Simulation summary

MoO2Br2_ads on molybdenum (321) by detailed balance with unit sticking on optB88-vdW//rev-vdW-DF2 (remark: the same calculation in rev-vdW-DF2 missed its lab check on binding energies; some starts fell apart, so it may be short-lived) => log10(k_des/s⁻¹) at 200 °C -49.1, log10(k_des/s⁻¹) at 300 °C -37.4, log10(k_des/s⁻¹) at 400 °C -29.2
AlH2F_ads on ruthenium (0001) by detailed balance with unit sticking on r2SCAN+rVV10//rev-vdW-DF2 (remark: the same calculation in rev-vdW-DF2 missed its lab check on binding energies) => log10(k_des/s⁻¹) at 200 °C -25.5, log10(k_des/s⁻¹) at 300 °C -18.2, log10(k_des/s⁻¹) at 400 °C -13.1
Ti(C6H6)2 adsorbed on Al-terminated Al3Ti(110) by detailed balance with unit sticking on r2SCAN+rVV10//rev-vdW-DF2 (remark: the same calculation in rev-vdW-DF2 missed its lab check on binding energies) => log10(k_des/s⁻¹) at 200 °C 9.3, log10(k_des/s⁻¹) at 300 °C 10.5, log10(k_des/s⁻¹) at 400 °C 11.4
CO surface species on NiSi(010) with Ni and Si in the outermost layer (axis lengths b < a < c) by detailed balance with unit sticking on RPBE//rev-vdW-DF2 (remark: the same calculation in rev-vdW-DF2 missed its lab check on binding energies) => log10(k_des/s⁻¹) at 200 °C 7.1, log10(k_des/s⁻¹) at 300 °C 8.5, log10(k_des/s⁻¹) at 400 °C 9.5
C2H4 on β-Mo2N(001) with both Mo and N atoms in the terminating layer by detailed balance with unit sticking on RPBE//rev-vdW-DF2 (remark: the same calculation in rev-vdW-DF2 missed its lab check on binding energies) => log10(k_des/s⁻¹) at 200 °C 11.1, log10(k_des/s⁻¹) at 300 °C 12.1, log10(k_des/s⁻¹) at 400 °C 12.7
AlCl2F adsorbed on Al/Co-terminated CoAl(110) by detailed balance with unit sticking on r2SCAN+rVV10//rev-vdW-DF2 (remark: the same calculation in rev-vdW-DF2 missed its lab check on binding energies; some starts fell apart, so it may be short-lived; the slab's lower magnetic state isn't used) => log10(k_des/s⁻¹) at 200 °C -6.4, log10(k_des/s⁻¹) at 300 °C -2.4, log10(k_des/s⁻¹) at 400 °C 0.5
CO2/NiAl(110) with mixed Al/Ni termination by detailed balance with unit sticking on rev-vdW-DF2 (remark: this method missed its lab check on binding energies) => log10(k_des/s⁻¹) at 200 °C 9.1, log10(k_des/s⁻¹) at 300 °C 10.3, log10(k_des/s⁻¹) at 400 °C 11.2
C2H4 adsorbed on the Al-terminated RuAl(100) surface by detailed balance with unit sticking on RPBE//rev-vdW-DF2 (remark: the same calculation in rev-vdW-DF2 missed its lab check on binding energies) => log10(k_des/s⁻¹) at 200 °C 11.5, log10(k_des/s⁻¹) at 300 °C 12.4, log10(k_des/s⁻¹) at 400 °C 12.9